DFT results

DFT-LDA run on Ga6Se5S, nanosheet finished: energy of mixing from GaSe and GaS as such sheets = 1.856 meV/atom
WC run on ordered GaSe0.25S0.75, nanosheet (remark: doubtful: it includes the strain energy of another functional's geometry) finished: energy of mixing from GaSe and GaS as such sheets = 5.446 meV/atom
DFT (PBE) run on Ga6SeS5, sheet (remark: doubtful: the cell and its end members may not have kept one structure) finished: energy of mixing from GaSe and GaS as such sheets = 1.755 meV/atom
MACE-MPA-0 (machine-learned potential) run on Ga2SeS, sheet (remark: doubtful: the cell and its end members may not have kept one structure) finished: energy of mixing from GaSe and GaS as such sheets = 7.927 meV/atom